Calculations on Mg3InB4 [P-6m2] with DFT (r2SCAN) yield a modulus of rigidity of 64 GPa and a Young's modulus of 159 GPa.
With r2SCAN+U, we obtain for WMoO4 [Cmmm] a modulus of rigidity of 99 GPa and a Young's modulus of 261 GPa.
Calculations on Ba4HgSi [I4] with DFT-PBEsol yield a modulus of rigidity of 10 GPa and a Young's modulus of 25 GPa.
With DFT (r2SCAN), we obtain for CaWN2 [P21/m] a modulus of rigidity of 103 GPa and a Young's modulus of 267 GPa.
Calculations on CaBeF4 [I41/a] with DFT (r2SCAN) yield a modulus of rigidity of 46 GPa and a Young's modulus of 118 GPa.
With r2SCAN+rVV10, we obtain for TbRh3B2 [P6/mmm] a modulus of rigidity of 117 GPa and a Young's modulus of 302 GPa.
Calculations on ordered MgTe0.5S0.5 [I-42d] with r2SCAN+rVV10 yield a modulus of rigidity of 16 GPa and a Young's modulus of 44 GPa.
Calculations on RaTcO3 [P63/mmc] with DFT (r2SCAN) yield a modulus of rigidity of 65 GPa and a Young's modulus of 163 GPa.
With DFT (r2SCAN), we obtain for Ni2MnSeS2 [P63/mmc] a modulus of rigidity of 52 GPa and a Young's modulus of 133 GPa.
Calculations on Bi5Al2O12 [C2/m] with DFT (r2SCAN) yield a modulus of rigidity of 50 GPa and a Young's modulus of 132 GPa.
Calculations on Sr2RuC18H18Br6 [P-3] with r2SCAN+rVV10 yield a modulus of rigidity of 30 GPa and a Young's modulus of 73 GPa.
Calculations on CoTa2O6 [P42/mnm] with r2SCAN+U yield a modulus of rigidity of 91 GPa and a Young's modulus of 238 GPa.
With DFT (r2SCAN), we obtain for Sr2AgInP2H2 [P-4m2] a modulus of rigidity of 29 GPa and a Young's modulus of 72 GPa.
With r2SCAN+rVV10, we obtain for TlGeTe2 [I4/mcm] a modulus of rigidity of 14 GPa and a Young's modulus of 36 GPa.
Calculations on Ba3Bi2O [Cmcm] with r2SCAN+rVV10 yield a modulus of rigidity of 19 GPa and a Young's modulus of 47 GPa.
With DFT (r2SCAN), we obtain for Ag6Ge6Sb5AsSe18 [P1] a modulus of rigidity of 14 GPa and a Young's modulus of 37 GPa.